Calculated properties

2H-WSe2 (P63/mmc), Ge on W's site by DFT-HSE06 => shortest Ge–Se bond length, q = +1 2.53 Å, displacement of Ge from the lattice site in charge state +1 0.06 Å, shortest Ge–Se bond length, q = 0 2.44 Å, displacement of Ge from the lattice site in charge state 0 0.65 Å, shortest Ge–Se bond length, q = -1 2.44 Å, displacement of Ge from the lattice site in charge state -1 0.63 Å